First-principles data

formula & symmetry & case & functional & remark & result \\
\hline
HfSnS3Te & P3m1 & - & rev-vdW-DF2 & - & formation energy per atom -0.95 eV/atom \\
K2NaSnOF5 & I4mm & - & r2SCAN & - & formation energy per atom -2.76 eV/atom \\
Cs$_{3}$MoO$_{3}$H$_{3}$ & R3 & - & r2SCAN & - & formation energy per atom -1.29 eV/atom \\
In$_{4}$GaAsSb$_{4}$ & Imm2 & - & rSCAN & - & computed band gap 0.00 eV \\
Ga$_{5}$AlSb$_{3}$As$_{3}$ & P3m1 & - & PET-OMAD-S (machine-learned potential) & - & formation energy per atom -0.19 eV/atom \\
BaSrLaBiO$_{6}$ & Cm & - & HSE06 & - & formation energy per atom -2.44 eV/atom \\
BaZnSb$_{2}$ & P4/nmm & - & r2SCAN & - & mean atomic volume 30.4 Å³/atom \\
Mn$_{4}$BC & P4/mbm & - & PET-OMat-S (machine-learned potential) & without LO-TO splitting & top zone-centre optical mode 632 cm-1 \\
Cd2LaNi & Cmcm & +0.75% uniaxial strain along [010] & r2SCAN & - & distance from Cd to its farthest first-shell neighbor 3.396 Å; mean ε$_{trans}$ -0.216 % \\
Ga2TeSe & P-6m2 & - & rev-vdW-DF2 & - & formation energy per atom -0.42 eV/atom \\
C$_{8}$H$_{6}$O$_{2}$ & P2$_{1}$/c & - & r2SCAN+rVV10 & - & formation energy per atom -0.15 eV/atom \\
CsMg$_{2}$Be$_{2}$As$_{3}$ & Pmmm & - & PBEsol & - & hole conductivity effective mass (directional harmonic mean) 0.375 m₀ \\